| compound | system | functional | remark | vertical charge transition level above the VBM of amorphous ZrO$_{2}$ (charge +1 → 0) [eV] | E$_{relax}$ after vertical transition (+1 → 0) [eV] | vertical charge transition level above the VBM of amorphous ZrO$_{2}$ (charge 0 → +1) [eV] | E$_{relax}$ after vertical transition (0 → +1) [eV] | ΔQ (+1/0) [amu^½ Å] |
|---|---|---|---|---|---|---|---|---|
| O vacancy in the vicinity of the a-Al$_{2}$O$_{3}$/a-ZrO$_{2}$ interface | within a-ZrO$_{2}$, 5.4 Å beyond interface 1, first shell of 3 Zr | HSE06 hybrid DFT | one site in one model; a metastable level; this method missed its lab check; includes rebonding | 5.01 | 1.00 | 3.19 | 0.82 | 13.5 |